Task: estimate the r2SCAN on HSE06 geometries result for a substitutional Al impurity at the Si site neighboring a C vacancy (Al(Si)–V(C)) in 4H-SiC (4H polytype, charge 0, spin 1/2, on the hexagonal site of C and the quasi-cubic site of Si, about Cs symmetry, nucleus: Si with 3 C at 1.87 to 1.88 Å, with the most spin).
Answer: Voronoi spin population of the atom 0.394 electrons

Task: estimate the DD-PBE0 on HSE06 geometries result for a Hf vacancy (V(Hf)) in polar orthorhombic HfO2 [Pca21] (charge -1, spin 1/2, about C1 symmetry, nucleus: Hf with 7 O at 2.05 to 2.31 Å, 4.16 Å from the atom with the most spin) (remark: the state is in doubt; the electron may be partly the host's own).
Answer: Voronoi spin population of the atom 0.000 electrons

Task: estimate the PBEsol on HSE06 geometries result for a substitutional Mn impurity at the In site (Mn(In)) in cubic In2O3 (charge +1, spin 3/2, on the In site with 6 O at a mean 2.18 Å, about S6 symmetry, nucleus: Mn with 6 O at 1.96 Å, part of the defect and with the most spin).
Answer: Voronoi spin population of the atom 2.836 electrons

Task: estimate the r2SCAN on HSE06 geometries result for interstitial C in alpha-quartz SiO2 [P3221] (charge -1, spin 1/2, about C1 symmetry, nucleus: Si with 5 O at 1.64 to 1.84 Å, 3.01 Å from the atom with the most spin).
Answer: Voronoi spin population of the atom 0.014 electrons